Calculations on AgVP2S6 [P1] with r²SCAN+rVV10 yield a crystallographic density Dx of 3.37 g/cm³, a decomposition energy (negative if stable) of 5 meV atom⁻¹ and an atomization energy per atom of 3.89 eV per atom.

Calculations on Cs3Ca2I2Br5 [I4/mmm] with r2SCAN yield a crystallographic density Dx of 3.77 g/cm³, a decomposition energy (negative if stable) of -2 meV atom⁻¹ and an atomization energy per atom of 3.42 eV per atom.